First-principles data

* C14H26CoO20S2 (P-1): r2SCAN+U+rVV10 shifted to the HSE06 gap long-wavelength refractive index 1.68, ε_inf 2.82, n at 589 nm 1.72, birefringence Δn at long wavelengths 0.264, 589 nm birefringence 0.302, Abbe no. 24